First-principles data

At the HSE06+D3(BJ) level, an O vacancy with added 2 H near the interface of amorphous HfO2 on monolayer WSe2 (2.0 Å into the amorphous HfO2 from interface 1) (remark: one site in one model; the defect moves or rebonds away from this site; includes a wider rearrangement of the stack; a lower structure may be missing; the passivant doesn't stay bonded at the defect; a nearby site is lower; a lower state of another sort isn't counted; an unsure charge correction; not checked against measurements) shows a binding energy (positive if bound) relative to 2 separate atoms of interstitial H 5.3 Å into the amorphous HfO2 (Fermi level at the VBM of monolayer WSe2) of 0.45 eV.